orthorhombic Ge1 Ru5 Sc6 in Immm, orthorhombic
functional: r2SCAN
product of resistivity and electron mean free path along the least favourable axis: 34.0 ×10⁻¹⁶ Ω m²

hexagonal C1 Si3 Tm5 in P6_3/mcm, hexagonal
functional: r2SCAN
product of resistivity and electron mean free path along the least favourable axis: 52.3 ×10⁻¹⁶ Ω m²

orthorhombic As1 Sc1 V1 in Pnma, orthorhombic
functional: r2SCAN
product of resistivity and electron mean free path along the least favourable axis: 44.7 ×10⁻¹⁶ Ω m²

tetragonal Ge1 La5 Zn2 in I4/mcm, tetragonal
functional: r2SCAN
product of resistivity and electron mean free path along the least favourable axis: 50.5 ×10⁻¹⁶ Ω m²
transport spin polarization Pt: -8 %

FeRh6Al5 in Cmmm
functional: r2SCAN
product of resistivity and electron mean free path along the least favourable axis: 42.3 ×10⁻¹⁶ Ω m²

rhombohedral B6 Ca1 Rh12 in R-3m, rhombohedral
functional: r2SCAN
product of resistivity and electron mean free path along the least favourable axis: 14.6 ×10⁻¹⁶ Ω m²

tetragonal B1 Co2 Ga2 Y1 in P4/mmm, tetragonal
functional: r2SCAN
product of resistivity and electron mean free path along the least favourable axis: 24.7 ×10⁻¹⁶ Ω m²
transport spin polarization Pt: 70 %

orthorhombic Ac1 Al1 Si1 Zn2 in Imm2, orthorhombic
functional: r2SCAN
product of resistivity and electron mean free path along the least favourable axis: 48.3 ×10⁻¹⁶ Ω m²

rhombohedral C2 Nb3 in R-3c, rhombohedral
functional: r2SCAN
product of resistivity and electron mean free path along the least favourable axis: 18.5 ×10⁻¹⁶ Ω m²

tetragonal Ir1 Ni1 Pt1 in P4/nmm, tetragonal
functional: r2SCAN
product of resistivity and electron mean free path along the least favourable axis: 9.16 ×10⁻¹⁶ Ω m²

monoclinic Al7 Ca3 Ir4 in C2/m, monoclinic
functional: r2SCAN
product of resistivity and electron mean free path along the least favourable axis: 31.8 ×10⁻¹⁶ Ω m²

monoclinic Co1 La4 Mg1 in C2/c, monoclinic
functional: r2SCAN
product of resistivity and electron mean free path along the least favourable axis: 36.6 ×10⁻¹⁶ Ω m²
transport spin polarization Pt: 3 %